First-principles data

We ran PET-OMat-S (machine-learned potential) on a Vac(N)^0 center in w-BN (space group P6_3mc) (48-atom cell, N-rich) and found that its formation energy E_f is 5.31 eV.
When orthorhombic Hf6 O16 Sn1 Zr1 (space group Amm2) is calculated with HSE06 hybrid DFT (remark: doubtful: it includes the strain energy of another functional's geometry), the mixing energy relative to Hf3ZrO8 and Hf3SnO8 in the I-42m structure is 3.854 meV atom⁻¹.
We ran GGA-PBE on a neutral H interstitial in zinc-blende InP (space group F-43m) (32-atom cell, In-rich) and found that its formation energy E_f is 1.67 eV.
When a (0001) slab of hexagonal GeO2 (9.6 Å film) is calculated with PBE0@PBE, the calculated smallest direct gap is 6.109 eV. Measurements on bulk GeO2 (hexagonal, quartz type, P3121) find a band gap of 6.6 eV.
When triclinic Be4 La2 O10 Sc1 Y1 (space group P1) is calculated with GGA-PBEsol, the density ρ is 5.243 g cm⁻³, the avg. NN distance r_NN is 1.752 Å, the unit-cell parameter a is 5.112 Å, the unit-cell parameter b is 5.193 Å, the c-axis lattice parameter is 7.258 Å and the average distance from Y to its 6 nearest neighbors is 2.314 Å.
When a (0001) slab of corundum-type Ti2O3 (space group R-3c) (7.0 Å film) is calculated with r2SCAN meta-GGA, the density of electronic states g(E) within roughly 0.2 eV on either side of the Fermi level is 1.251 states/eV per atom.
When the (11-20) surface of HgZnSe2 (space group P3m1) (6.3 Å film) is calculated with GGA-PBE, the electron affinity (EA) is 4.29 eV.
We ran r2SCAN meta-GGA on Pd3PtS4 (space group Fmmm) and found that its θ_D from the mean sound velocity is 236.2 K.
When hexagonal Au2 Cu1 Sn3 (space group P6_3/mcm) is calculated with r2SCAN meta-GGA, the density of electronic states g(E) within roughly 0.4 eV on either side of the Fermi level is 0.333 states/eV per atom.
When a Ga(Ge) center in rhombohedral Ge1 Mg2 O6 Ti1 (space group R3) (1 in 4) is calculated with r2SCAN meta-GGA, the cell spin magnetic moment is 1 μ_B and the max. atomic spin moment m_s is 0.115 μ_B.
We ran GGA-PBE on the (11-20) surface of InBP2 (space group R3m) (5.5 Å film) and found that its avg. NN distance r_NN is 2.087 Å, its film thickness (nucleus to nucleus) is 4.372 Å and its shortest interatomic distance d_min is 1.912 Å.
When a Va(S)^0 center (next to 3 V) in hexagonal S4 V1 W1 (space group P-6m2) (24-atom cell) is calculated with PBE+D3(BJ), the density of electronic states g(E) within roughly 0.4 eV on either side of the Fermi level is 0.249 states/eV per atom, the cell spin magnetic moment is 0.000 μ_B and the max. atomic spin moment m_s is 0.000 μ_B.
When a (11-20) slab of rhombohedral Br1 K1 P1 Ti1 (space group R3m) (7.5 Å film) is calculated with DFT-LDA (remark: doubtful: the cells may differ in a second way, such as a distortion that only some of them made, so their differences needn't come from the stated change), the magnetic moment per atom is 0.00 Bohr magnetons per atom.
We ran r2SCAN meta-GGA on a (110) slab of chalcopyrite NaPN2 (space group I-42d) (8.8 Å film) (remark: doubtful: it includes the strain energy of another functional's geometry) and found that its E_surf is 1.56 J/m^2.
When tetragonal C2 Ta1 Zr1 (space group P4/mmm) is calculated with PW91 (remark: doubtful: it includes the strain energy of another functional's geometry), the formation energy from the elements is -0.81 eV/atom.
We ran GGA-PBEsol on an isolated sheet of Ge1 S2 Se1 Sn1 Te1 and found that its vacuum work function is 5.27 eV.